At the PBEsol level, an aluminum-for-gallium substitution in Ga1 Ni1 Ru2 Sc4 [R-3m] (1 in 4) shows an average DOS within approximately ±0.4 eV of the Fermi level of 0.544 states/eV per atom.